Calculated properties

Task: estimate the DFT-r2SCAN result for a Zn atom (bonded to 5 O; 3.22 Å from the defect) at interstitial H (charge -1; as H on metal; nearest metals In at 2.1 Å, In at 2.1 Å, Zn at 2.7 Å, Ga at 2.7 Å and In at 2.7 Å) in a-InGaZnO₄ (remark: not checked against measurements; a learned potential made the glass; usually not the lowest form at this charge; without the cell's charged background, about 0.2 eV higher per unit of positive charge; with the core hole its sign may differ).
Answer: initial-state Zn 1s binding energy relative to the average for zinc in the defect-free film -0.06 eV and defect-induced initial-state shift in the Zn 1s binding energy of the same atom -0.05 eV

Task: estimate the DFT-r2SCAN result for a Zn atom (neighbours O at 1.97, 1.99 and 2.05 Å; H at 1.63 Å; nearest metal Zn at 2.85 Å; 1.63 Å from the defect) at an O vacancy holding two H (charge 0; as two H on metals; the missing O was bonded to 1 In, 1 Ga and 2 Zn; nearest metals Zn at 2.0 Å, Zn at 2.0 Å, Ga at 2.5 Å, In at 2.8 Å and Zn at 3.1 Å) in amorphous indium gallium zinc oxide with an atomic ratio of In:Ga:Zn = 2:1:2 (remark: not checked against measurements; a learned potential made the glass; includes a lasting rearrangement of the glass; with the core hole its sign may differ).
Answer: initial-state Zn 1s binding energy relative to the average for zinc in the defect-free film 0.98 eV and defect-induced initial-state shift in the Zn 1s binding energy of the same atom 0.79 eV

Q: What does DFT-r2SCAN give for a Zn atom (bonded to 4 O; 2.76 Å from the defect) at an O vacancy (charge 0; the missing O was bonded to 1 Ga and 2 Zn; nearest metals Ga at 1.6 Å, Zn at 1.6 Å, Zn at 2.8 Å, Zn at 3.0 Å and Zn at 3.3 Å) in amorphous indium gallium zinc oxide with an atomic ratio of In:Ga:Zn = 2:1:1 (remark: not checked against measurements; a learned potential made the glass; with the core hole its sign may differ)?
A: The initial-state Zn 1s binding energy relative to the average for zinc in the defect-free film is -0.03 eV and the defect-induced initial-state shift in the Zn 1s binding energy of the same atom is -0.04 eV.

Task: estimate the DFT-r2SCAN result for a Zn atom (bonded to 4 O; 2.54 Å from the defect) at an O vacancy holding two H (charge +2; as one H on metal and a hydroxyl; the missing O was bonded to 3 In and 1 Zn; nearest metals Zn at 1.9 Å, In at 2.2 Å, In at 2.2 Å, In at 2.7 Å and Zn at 3.3 Å) in amorphous oxide of In and Zn in the atomic ratio 1:1 (remark: not checked against measurements; a learned potential made the glass; the structure isn't a minimum in HSE06; without the cell's charged background, about 0.2 eV higher per unit of positive charge; with the core hole its sign may differ).
Answer: initial-state Zn 1s binding energy relative to the average for zinc in the defect-free film -0.15 eV and defect-induced initial-state shift in the Zn 1s binding energy of the same atom 0.11 eV

Q: What does DFT-r2SCAN give for a Zn atom (bonded to 4 O; 3.70 Å from the defect) at an O vacancy (charge 0; the missing O was bonded to 2 In and 2 Zn; nearest metals In at 1.4 Å, Zn at 2.2 Å, Zn at 2.6 Å, Zn at 2.6 Å and In at 2.7 Å) in amorphous indium gallium zinc oxide with an atomic ratio of In:Ga:Zn = 5:1:6 (remark: not checked against measurements; a learned potential made the glass; with the core hole its sign may differ)?
A: The initial-state Zn 1s binding energy relative to the average for zinc in the defect-free film is 0.31 eV and the defect-induced initial-state shift in the Zn 1s binding energy of the same atom is 0.10 eV.

Q: What does DFT-r2SCAN give for a Zn atom (bonded to 3 O; to 4 O without the defect; 2.26 Å from the defect) at an O vacancy (charge +2; the missing O was bonded to 4 Zn; nearest metals Zn at 2.3 Å, Zn at 2.7 Å, Zn at 2.8 Å, Zn at 3.4 Å and Zn at 3.7 Å) in amorphous oxide of Ga and Zn in the atomic ratio 1:5 (remark: not checked against measurements; a learned potential made the glass; without the cell's charged background, about 0.2 eV higher per unit of positive charge; with the core hole its sign may differ)?
A: The initial-state Zn 1s binding energy relative to the average for zinc in the defect-free film is 1.23 eV and the defect-induced initial-state shift in the Zn 1s binding energy of the same atom is 1.21 eV.

Q: What does DFT-r2SCAN give for a Zn atom (neighbours O at 1.92, 1.98, 2.01 and 2.03 Å; nearest metal Ga at 3.00 Å; 2.03 Å from the defect) at an O vacancy (charge +2; the missing O was bonded to 2 In and 1 Zn; nearest metals Zn at 2.0 Å, In at 2.3 Å, In at 2.6 Å, Ga at 3.2 Å and Zn at 3.3 Å) in amorphous indium gallium zinc oxide with an atomic ratio of In:Ga:Zn = 3:1:2 (remark: not checked against measurements; a learned potential made the glass; without the cell's charged background, about 0.2 eV higher per unit of positive charge; with the core hole its sign may differ)?
A: The initial-state Zn 1s binding energy relative to the average for zinc in the defect-free film is 0.53 eV and the defect-induced initial-state shift in the Zn 1s binding energy of the same atom is 0.98 eV.

Task: estimate the DFT-r2SCAN result for a Zn atom (bonded to 5 O; to 4 O without the defect; 2.00 Å from the defect) at an O vacancy (charge +2; the missing O was bonded to 1 In and 3 Zn; nearest metals Zn at 2.0 Å, Zn at 2.0 Å, Zn at 2.3 Å, In at 2.7 Å and In at 3.3 Å) in amorphous oxide of In and Zn in the atomic ratio 2:1 (remark: not checked against measurements; a learned potential made the glass; without the cell's charged background, about 0.2 eV higher per unit of positive charge; with the core hole its sign may differ).
Answer: initial-state Zn 1s binding energy relative to the average for zinc in the defect-free film 0.36 eV and defect-induced initial-state shift in the Zn 1s binding energy of the same atom 0.05 eV